the reaction Rh(CH3)(CO)2* + H* → Rh(CO)2* + CH4* on Rh(100) | harmonic transition-state theory on optB88-vdW//rev-vdW-DF2 (remark: the same calculation in rev-vdW-DF2 missed its lab check on barriers; the saddle is only one stage's, and another may be higher; DFT didn't follow the whole path) | log10 of the forward rate constant in s⁻¹ at 200 °C, per site at unit coverages: 7.3 | log10 of the forward rate constant in s⁻¹ at 300 °C, per site at unit coverages: 8.3 | log10 of the forward rate constant in s⁻¹ at 400 °C, per site at unit coverages: 9.0 | log10 of the reverse rate constant in s⁻¹ at 300 °C, per site at unit coverages: 4.9
the reaction HCOOH* → HCOO* + H* on Ru(10-15) precovered with 8.9 CO per nm², 1.35 nm² cell | harmonic transition-state theory on r2SCAN+rVV10//rev-vdW-DF2 (remark: the same calculation in rev-vdW-DF2 missed its lab check on clean surfaces' barriers; the layer rearranges into a higher form than its reference, and a lower one may exist; the search may have missed a lower arrangement of the layer) | lg(k_fwd/s⁻¹) at 200 °C: 8.2 | lg(k_fwd/s⁻¹) at 300 °C: 8.9 | lg(k_fwd/s⁻¹) at 400 °C: 9.5
EtCp release from Al(N(CH3)2)2(EtCp)* to Al(N(CH3)2)2* on RuAl(110) terminated by both Al and Ru, with the EtCp remaining adsorbed as EtCp* | harmonic transition-state theory on optB88-vdW//rev-vdW-DF2 (remark: the same calculation in rev-vdW-DF2 missed its lab check on barriers; an adsorbate's ring lies on the surface, and has nearly left its metal) | lg(k_fwd/s⁻¹) at 200 °C: 5.6 | lg(k_fwd/s⁻¹) at 300 °C: 7.1 | lg(k_fwd/s⁻¹) at 400 °C: 8.1
H elimination from adsorbed Ir(hfac)(CO)2, Ir(hfac)(CO)2* → Ir(CF3C(O)CC(CF3)O)(CO)2* + H*, on Ir(111) at an Si precoverage of 7.4 nm⁻², 1.61 nm² cell, hfac: hexafluoroacetylacetonate | harmonic transition-state theory on RPBE//rev-vdW-DF2 (remark: the surface itself rearranges; may be too fast, as any rise to the separated fragments isn't counted) | lg(k_fwd/s⁻¹) at 200 °C: -4.2 | lg(k_fwd/s⁻¹) at 300 °C: -1.0 | lg(k_fwd/s⁻¹) at 400 °C: 1.2 | log10 of the fraction of gas-phase collisions with the surface that lead to reaction at 300 °C: -10.2
reaction H2O* + O* → 2 OH* on Si-terminated NbSi2(10-12) precovered with 13.7 O per nm², 1.53 nm² surface supercell | harmonic transition-state theory on optB88-vdW//rev-vdW-DF2 (remark: the same calculation in rev-vdW-DF2 missed its lab check on clean surfaces' barriers; the surface itself rearranges; the layer rearranges into a lower form than its reference; the layer rearranges into a higher form than its reference, and a lower one may exist; the layer has a lower arrangement that the search missed; may include a further rebuilding of the surface; the barrier may be too low, as DFT didn't follow the whole path) | log10 of the forward rate constant in s⁻¹ at 200 °C, per site at unit coverages: 13.0 | log10 of the forward rate constant in s⁻¹ at 300 °C, per site at unit coverages: 13.1 | log10 of the forward rate constant in s⁻¹ at 400 °C, per site at unit coverages: 13.1
the reaction CH2CHCH* → CH2CCH* + H* on Al/Rh-terminated RhAl(110) precovered with 5.9 Al(CH3) per nm², 1.01 nm² cell | harmonic transition-state theory on r2SCAN+rVV10//rev-vdW-DF2 (remark: the same calculation in rev-vdW-DF2 missed its lab check on clean surfaces' barriers; the layer rearranges into a higher form than its reference, and a lower one may exist; an adsorbed state may be short-lived; the barrier may be far too high, as the path may not begin at the reactant's lowest pose; only an estimate, as no saddle converged) | lg(k_fwd/s⁻¹) at 200 °C: 1.8 | lg(k_fwd/s⁻¹) at 300 °C: 3.7 | lg(k_fwd/s⁻¹) at 400 °C: 5.1
reaction SiH3Cl* → SiH2Cl* + H* on Si-terminated IrSi(011) (axes b < a < c) precovered with 4.4 PF3 per nm², 1.57 nm² surface supercell | harmonic transition-state theory on r2SCAN+rVV10//rev-vdW-DF2 (remark: the same calculation in rev-vdW-DF2 missed its lab check on clean surfaces' barriers) | lg(k_fwd/s⁻¹) at 200 °C: 10.5 | lg(k_fwd/s⁻¹) at 300 °C: 10.5 | lg(k_fwd/s⁻¹) at 400 °C: 10.6 | log10 of the reverse rate constant in s⁻¹ at 300 °C, per site at unit coverages: 3.6
C2H2* → 2 CH* over Al–Co-terminated CoAl(110) bearing 4.4 CO per nm², 0.91 nm² surface supercell | harmonic transition-state theory on r2SCAN+rVV10//rev-vdW-DF2 (remark: the same calculation in rev-vdW-DF2 missed its lab check on clean surfaces' barriers; the energy of spin polarization is rev-vdW-DF2's; the slab's lower magnetic state isn't used) | lg(k_fwd/s⁻¹) at 200 °C: -6.0 | lg(k_fwd/s⁻¹) at 300 °C: -2.6 | lg(k_fwd/s⁻¹) at 400 °C: -0.3
the reaction H2* → 2 H* on Mo(321) precovered with 10.8 O per nm², 1.11 nm² cell | harmonic transition-state theory on r2SCAN+rVV10//rev-vdW-DF2 (remark: the same calculation in rev-vdW-DF2 missed its lab check on clean surfaces' barriers) | lg(k_fwd/s⁻¹) at 200 °C: 11.7 | lg(k_fwd/s⁻¹) at 300 °C: 11.9 | lg(k_fwd/s⁻¹) at 400 °C: 12.1 | log10(reaction probability per collision from the gas) at 300 °C, site blocking by the layer ignored: 0.0
the reaction CH2NH2* → CH2* + NH2* on Al/Cu-terminated η2-CuAl(001) (axes b < c < a) | harmonic transition-state theory on optB88-vdW//rev-vdW-DF2 (remark: the same calculation in rev-vdW-DF2 missed its lab check on barriers) | lg(k_fwd/s⁻¹) at 200 °C: 0.2 | lg(k_fwd/s⁻¹) at 300 °C: 2.8 | lg(k_fwd/s⁻¹) at 400 °C: 4.7 | log10 of the reverse rate constant in s⁻¹ at 300 °C, per site at unit coverages: -3.1
CH2CHCH2(ads) → CH2CCH2(ads) + H(ads) on Ni-terminated δ-Ni2Si(100) (axes b < a < c), Cl-precovered at 1.9 nm⁻², 1.05 nm² surface supercell | harmonic transition-state theory on rev-vdW-DF2 (remark: this method missed its lab check on clean surfaces' barriers) | lg(k_fwd/s⁻¹) at 200 °C: 1.3 | lg(k_fwd/s⁻¹) at 300 °C: 3.3 | lg(k_fwd/s⁻¹) at 400 °C: 4.8
adsorbed CH3CCHC(CH3)O → adsorbed CH3CCHCCH3 + adsorbed O on θ-CuAl2(101) with Al/Cu termination | harmonic transition-state theory on RPBE//rev-vdW-DF2 (remark: the surface itself rearranges) | lg(k_fwd/s⁻¹) at 200 °C: 11.4 | lg(k_fwd/s⁻¹) at 300 °C: 11.9 | lg(k_fwd/s⁻¹) at 400 °C: 12.2 | log10 of the reverse rate constant in s⁻¹ at 300 °C, per site at unit coverages: 1.3
reaction CoH(tmeda)Cl* → Co(tmeda)Cl* + H* on Co(0001), tmeda: tetramethylethylenediamine | harmonic transition-state theory on RPBE//rev-vdW-DF2 (remark: only an estimate, as no saddle converged) | lg(k_fwd/s⁻¹) at 200 °C: 6.0 | lg(k_fwd/s⁻¹) at 300 °C: 7.2 | lg(k_fwd/s⁻¹) at 400 °C: 8.0
elementary step Mo(CO)6* + * → Mo(CO)5* + CO* on Si-terminated Mo5Si3(110) | harmonic transition-state theory on optB88-vdW//rev-vdW-DF2 (remark: the same calculation in rev-vdW-DF2 missed its lab check on barriers) | lg(k_fwd/s⁻¹) at 200 °C: 6.1 | lg(k_fwd/s⁻¹) at 300 °C: 7.1 | lg(k_fwd/s⁻¹) at 400 °C: 7.8 | log10 of the fraction of gas-phase collisions with the surface that lead to reaction at 300 °C: -5.3
reaction NiCp(NO)* → Ni(cyclo[CCHCHCHCH])(NO)* + H* on Si-terminated NiSi2(111) precovered with 7.8 H per nm², 1.15 nm² surface supercell | harmonic transition-state theory on RPBE//rev-vdW-DF2 (remark: the layer rearranges into a higher form than its reference, and a lower one may exist; the surface itself rearranges; may be too fast, as any rise to the separated fragments isn't counted; the reactant is unbound in this method, so this means little) | lg(k_fwd/s⁻¹) at 200 °C: -3.1 | lg(k_fwd/s⁻¹) at 300 °C: -0.3 | lg(k_fwd/s⁻¹) at 400 °C: 1.6
the reaction Si2H6* → SiH3SiH2* + H* on Ru/Si-terminated CsCl-type RuSi(110) precovered with 2.1 tmm per nm², 0.97 nm² cell, tmm: trimethylenemethane | harmonic transition-state theory on rev-vdW-DF2 (remark: this method missed its lab check on clean surfaces' barriers; an adsorbate has partly split; it may split as it lands) | lg(k_fwd/s⁻¹) at 200 °C: 8.2 | lg(k_fwd/s⁻¹) at 300 °C: 9.1 | lg(k_fwd/s⁻¹) at 400 °C: 9.7